{"formula": "gas-phase dissociative ionization e⁻ + TaMe2 → TaMe⁺ + CH3 + 2 e⁻", "xc": "PBE0-D3(BJ)//ωB97X-D3(BJ)", "remark": "not checked against measurements", "minimum energy thermochemically required for the reaction at 0 K [eV]": 9.83}
{"formula": "gas-phase ion-pair formation e⁻ + In(MeCp)Me → InMe⁺ + MeCp⁻ + e⁻", "xc": "ωB97M-V//ωB97X-D3(BJ)", "remark": "not checked against measurements", "minimum energy thermochemically required for the reaction at 0 K [eV]": 6.88}
{"formula": "gas-phase dissociative ionization e⁻ + ZrCpMe2 → ZrMe2⁺ + Cp + 2 e⁻", "xc": "CCSD(T)//ωB97X-D3(BJ)", "remark": "not checked against measurements", "minimum energy thermochemically required for the reaction at 0 K [eV]": 10.92}
{"formula": "reaction WCl(OH)(g) + e⁻ → WCl⁺(g) + OH(g) + 2e⁻", "xc": "r2SCAN-D4//ωB97X-D3(BJ)", "remark": "not checked against measurements; a ground state's spin is unsure", "minimum energy thermochemically required for the reaction at 0 K [eV]": 12.63}
{"formula": "dissociative electron capture by gaseous RuOCl2 to give RuCl2 + O⁻", "xc": "ωB97M-V//ωB97X-D3(BJ)", "remark": "not checked against measurements; unsure, as CCSD(T) disagrees; a ground state's spin is unsure", "minimum energy thermochemically required for the reaction at 0 K [eV]": 2.57}
{"formula": "gas-phase dissociative electron attachment e⁻ + ZnMe(OH) → ZnMe + OH⁻", "xc": "PBE0-D3(BJ)//ωB97X-D3(BJ)", "remark": "not checked against measurements", "minimum energy thermochemically required for the reaction at 0 K [eV]": 2.63}
{"formula": "gas-phase dissociative electron attachment e⁻ + FeCp(SiH3)(CO) → FeCp(CO) + SiH3⁻", "xc": "r2SCAN-D4//ωB97X-D3(BJ)", "remark": "not checked against measurements", "minimum energy thermochemically required for the reaction at 0 K [eV]": 0.84}
{"formula": "gas-phase dissociative ionization e⁻ + AlH3(py) → AlH3 + pyridine⁺ + 2 e⁻", "case": "py: pyridine", "xc": "B2GP-PLYP-D3(BJ)//ωB97X-D3(BJ)", "remark": "not checked against measurements", "minimum energy thermochemically required for the reaction at 0 K [eV]": 10.39}
{"formula": "reaction B(SiH3)3(g) + e⁻ → B(SiH3)2⁺(g) + SiH3(g) + 2e⁻", "xc": "r2SCAN-D4//ωB97X-D3(BJ)", "remark": "not checked against measurements", "minimum energy thermochemically required for the reaction at 0 K [eV]": 10.69}
{"formula": "gas-phase reaction e + CFBrI → CFI + Br⁺ + 2e", "xc": "r2SCAN-D4//ωB97X-D3(BJ)", "remark": "not checked against measurements", "minimum energy thermochemically required for the reaction at 0 K [eV]": 14.10}
{"formula": "the gas-phase ion-pair formation e⁻ + dioxane → C4H7O2⁺ (SMILES [CH]1COCCO1) + H⁻ + e⁻", "case": "parent molecule: 1,4-dioxane", "xc": "B2GP-PLYP-D3(BJ)//ωB97X-D3(BJ)", "remark": "not checked against measurements", "minimum energy thermochemically required for the reaction at 0 K [eV]": 9.90}
{"formula": "gas-phase dissociative ionization e⁻ + GaEtCl2 → GaCl2⁺ + C2H5 + 2 e⁻", "xc": "ωB97M-V//ωB97X-D3(BJ)", "remark": "not checked against measurements", "minimum energy thermochemically required for the reaction at 0 K [eV]": 11.15}
{"formula": "the gas-phase ion-pair formation e⁻ + HfCp(OMe) → Hf(OMe)⁺ + Cp⁻ + e⁻", "xc": "r2SCAN-D4//ωB97X-D3(BJ)", "remark": "not checked against measurements", "minimum energy thermochemically required for the reaction at 0 K [eV]": 8.70}
{"formula": "the gas-phase ion-pair formation e⁻ + Y(OMe) → Y⁺ + OCH3⁻ + e⁻", "xc": "PBE0-D3(BJ)//ωB97X-D3(BJ)", "remark": "not checked against measurements; a ground state's spin is unsure", "minimum energy thermochemically required for the reaction at 0 K [eV]": 9.81}
{"formula": "dissociative electron capture by gaseous WO2Cl2 to give WO2Cl + Cl⁻", "xc": "B2GP-PLYP-D3(BJ)//ωB97X-D3(BJ)", "remark": "not checked against measurements", "minimum energy thermochemically required for the reaction at 0 K [eV]": 1.21}
{"formula": "gas-phase ion-pair formation e⁻ + BaMe2 → BaMe⁺ + CH3⁻ + e⁻", "xc": "PBE0-D3(BJ)//ωB97X-D3(BJ)", "remark": "not checked against measurements", "minimum energy thermochemically required for the reaction at 0 K [eV]": 6.71}